Calculated properties

Task: estimate the DFT (r2SCAN) result for La3CoGe in P21/m.
Answer: resistivity × MFP, worst axis 34.3 ×10⁻¹⁶ Ω m²

Task: estimate the DFT (r2SCAN) result for HfTi6Nb in Amm2, orthorhombic.
Answer: resistivity × MFP, worst axis 40.5 ×10⁻¹⁶ Ω m²

Task: estimate the DFT (r2SCAN) result for ZrZnGa in P63/mmc, hexagonal.
Answer: resistivity × MFP, worst axis 27.2 ×10⁻¹⁶ Ω m²

Task: estimate the DFT (r2SCAN) result for Mn3Te4 in C2/m.
Answer: resistivity × MFP, worst axis 31.7 ×10⁻¹⁶ Ω m² and charge-current spin polarization P_j 100 %

Q: What does DFT (r2SCAN) give for Y6Mg5Au in Cmmm, orthorhombic?
A: The resistivity × MFP, worst axis is 30.1 ×10⁻¹⁶ Ω m².

Q: What does DFT (r2SCAN) give for Sr3Ga2GeSi in Imm2, orthorhombic?
A: The resistivity × MFP, worst axis is 272 ×10⁻¹⁶ Ω m².

Task: estimate the DFT (r2SCAN) result for Ba3Mg7Zn4 in C2/m, monoclinic.
Answer: resistivity × MFP, worst axis 38.2 ×10⁻¹⁶ Ω m²

Q: What does DFT (r2SCAN) give for PdPtAuB in R3m, rhombohedral?
A: The resistivity × MFP, worst axis is 20.0 ×10⁻¹⁶ Ω m².

Task: estimate the DFT (r2SCAN) result for TiV5 in P-1.
Answer: resistivity × MFP, worst axis 10.7 ×10⁻¹⁶ Ω m²

Task: estimate the DFT (r2SCAN) result for Zr2IrCu in Pmc21, orthorhombic.
Answer: resistivity × MFP, worst axis 29.9 ×10⁻¹⁶ Ω m²

Q: What does DFT (r2SCAN) give for Sc4Pd2InGa in R-3m, rhombohedral?
A: The resistivity × MFP, worst axis is 12.0 ×10⁻¹⁶ Ω m².

Task: estimate the DFT (r2SCAN) result for La3Co4Ge4 in C2/m, monoclinic.
Answer: resistivity × MFP, worst axis 106 ×10⁻¹⁶ Ω m²

Task: estimate the r2SCAN+rVV10 result for CaLa2InO in P4/mmm, tetragonal.
Answer: resistivity × MFP, worst axis 34.6 ×10⁻¹⁶ Ω m²

Task: estimate the DFT (r2SCAN) result for La3Zn4Ge4 in Immm.
Answer: resistivity × MFP, worst axis 28.9 ×10⁻¹⁶ Ω m²

Task: estimate the DFT (r2SCAN) result for Hf3Fe2Pd in P4/mmm, tetragonal.
Answer: resistivity × MFP, worst axis 14.6 ×10⁻¹⁶ Ω m² and charge-current spin polarization P_j 51 %

Q: What does DFT (r2SCAN) give for Ti2Co2Ag in P4/mbm, tetragonal?
A: The resistivity × MFP, worst axis is 21.3 ×10⁻¹⁶ Ω m².